1. NH3-assisted hydrolysis of the Si–N bond in the silicon nitride cluster model Si(NH2)2(OH)-NHSiH3 in aqueous solution, explicit solvation by 3 further H2O, 1 mol dm⁻³ etchant, by an associative mechanism: ωB97M-V/SMD//B3LYP-D4 (remark: this method missed its lab check) Gibbs free energy of association of the separated reactants into the reactant complex at 25 °C 28.7 kJ/mol, G_rel of the Si–O bond-forming, H-transfer transition state TS1 (25 °C, zero at separated reactants) 57.4 kJ/mol, Gibbs free energy at 25 °C of adduct intermediate Int1 referenced to the infinitely separated reactants 55.0 kJ/mol, relative free energy at 25 °C of the adduct formed as the second intermediate, with the sum of the isolated reactants set to zero -1.6 kJ/mol, Gibbs energy ΔG of transition state 3 (hydrogen transfer step) with respect to infinitely separated reactants at 25 °C 42.9 kJ/mol, Gibbs free energy of the third intermediate (adduct) relative to the separated reactants at 25 °C 42.3 kJ/mol
2. NH2/NH3-terminated GaN(0001) (3:1 ratio, one ligand on every top Ga), etch step *Ga + *NH2 + HF(g) → *Ga-F + NH3(g) (HF turning NH2 into NH3), 1.05 nm² surface cell: HSE06-D3(BJ)//r²SCAN+rVV10 (remark: not checked against measurements; includes a rearrangement after desorption; the polar slab has an unscreened field) energy change on desorption of the gaseous product -1.17 eV
3. the gas-phase dissociative electron attachment e⁻ + SiCl3Br → SiCl2Br⁻ + Cl: B2GP-PLYP-D3(BJ)//ωB97X-D3(BJ) (remark: not checked against measurements) thermodynamic energy threshold E_thr at 0 K 1.61 eV
4. gaseous CHFI, name: fluoroiodomethyl radical: binary-encounter-Bethe (BEB) theory on Hartree-Fock orbitals with an ωB97M-V threshold (remark: not checked against measurements) total electron ionization (EI) cross-section maximum 7.83 Å², position of the maximum in the electron ionisation cross-section 70 eV